compound, case, functional, remark, result
α-GaN, "calcium substitutional on gallium (Ca_Ga), charge +1, spin 1, about Cs symmetry, nucleus: N with 3 Ga at 1.96 to 1.98 Å and 1 Ca at 2.26 Å, with the most spin, mean of 2 alike", DFT-HSE06, -, p-projected spin magnetization within the atom's PAW sphere 0.492 electrons
In–O bond cleavage in the In silicate cluster model [In(OH)3-OSi(OH)3]⁻ by HF2⁻ in aqueous solution, "3 additional explicit waters, etchant concentration 1 mol/L, via initial coordination of the entering group to the metal", LC-ωPBE-D3(BJ)/SMD//B3LYP-D4, "this method missed its lab check; continuum solvation is poor at so high a charge; includes the metal's uptake of water; the metal may hold too few waters; forms with a further bridge, which can be much lower, were left out", "free energy of the pre-reaction complex with respect to the isolated reactants at 25 °C -7.0 kJ/mol; first transition-state free energy referenced to the reactants at infinite separation (indium–fluorine bond formation, 25 °C) 10.1 kJ/mol; free energy of TS3 with respect to the isolated reactants at 25 °C for In–O bond cleavage with 2 hydrogen transfers 2.7 kJ/mol"